With r2SCAN, we obtain for barium yttrium aluminum oxide (Ba₆Y₂Al₄O₁₅) (space group #5) a theoretical density of 5.27 g cm⁻³, an energy relative to the most stable decomposition products of -16 meV/atom and a cohesive energy of the solid of 6.19 eV/atom. Measurements on Ba6Y2Al4O15 (phase not stated) find a density of 5.29 g/cm³ (theoretical full density). Calculations on aluminum rhodium zirconium oxide (AlRhZrO₅) (space group #14) with r2SCAN yield a theoretical density of 6.08 g cm⁻³, an energy relative to the most stable decomposition products of 52 meV/atom and a cohesive energy of the solid of 6.29 eV/atom. With r2SCAN, we obtain for strontium calcium lutetium oxide (SrCaLu₂O₅) (space group #55) a theoretical density of 7.24 g cm⁻³ and a cohesive energy of the solid of 6.48 eV/atom. With r2SCAN+rVV10, we obtain for La2SnO4 (space group P21/c) a theoretical density of 6.20 g cm⁻³, an energy relative to the most stable decomposition products of 23 meV/atom and a cohesive energy of the solid of 6.44 eV/atom. Calculations on molybdenum arsenide (Mo₃As₅) (space group #12) with r2SCAN+rVV10 yield a theoretical density of 8.17 g cm⁻³, an energy relative to the most stable decomposition products of 36 meV/atom, a cohesive energy of the solid of 4.44 eV/atom and an electronic DOS g(EF) of 0.24 per eV per atom. Calculations on NaReSiO₆ (space group #148) with r2SCAN yield a theoretical density of 3.86 g cm⁻³, an energy relative to the most stable decomposition products of 118 meV/atom and a cohesive energy of the solid of 5.58 eV/atom. With r2SCAN+U, we obtain for hafnium vanadium oxide (HfVO₃) (space group #161) a theoretical density of 7.87 g cm⁻³ and an energy relative to the most stable decomposition products of 34 meV/atom. With PBEsol, we obtain for vanadium manganese carbide (V₂Mn₂C₃) (space group #166) a theoretical density of 6.46 g cm⁻³, an energy relative to the most stable decomposition products of 62 meV/atom and an electronic DOS g(EF) of 0.44 per eV per atom. With r2SCAN+U, we obtain for Ba₂Mn₂Fe₇GaO₁₆ (space group #7) a theoretical density of 5.03 g cm⁻³ and an energy relative to the most stable decomposition products of 34 meV/atom. With r2SCAN, we obtain for intermetallic Ni₂Pd₂Au (space group #147) a theoretical density of 12.65 g cm⁻³, an energy relative to the most stable decomposition products of 63 meV/atom, a cohesive energy of the solid of 4.17 eV/atom and an electronic DOS g(EF) of 0.86 per eV per atom. With r2SCAN+rVV10, we obtain for SnGe2O5 (space group P-3) a theoretical density of 5.67 g cm⁻³ and an energy relative to the most stable decomposition products of 37 meV/atom. Calculations on zinc platinum oxide (Zn₃PtO₅) (space group #31) (spin-paired calculation) with r2SCAN yield a theoretical density of 7.63 g cm⁻³ and a cohesive energy of the solid of 3.99 eV/atom. Calculations on intermetallic MoBe₁₂ (space group #139) with r2SCAN yield a theoretical density of 3.11 g cm⁻³, an energy relative to the most stable decomposition products of -25 meV/atom, a cohesive energy of the solid of 4.07 eV/atom and an electronic DOS g(EF) of 0.12 per eV per atom. As measured, it has a density of 3.03 g/cm³ (X-ray density). Calculations on titanium tungsten fluoride (TiWF₆) (space group #2) with r2SCAN+U yield a theoretical density of 5.18 g cm⁻³ and an energy relative to the most stable decomposition products of -1 meV/atom. Calculations on Cu₂GaBS₄ (space group #121) with r2SCAN+rVV10 yield a theoretical density of 4.34 g cm⁻³, an energy relative to the most stable decomposition products of 40 meV/atom and a cohesive energy of the solid of 4.29 eV/atom. Calculations on Li₃CaTeI₃ (space group #6) with r2SCAN yield a theoretical density of 3.51 g cm⁻³, an energy relative to the most stable decomposition products of 52 meV/atom and a cohesive energy of the solid of 3.08 eV/atom.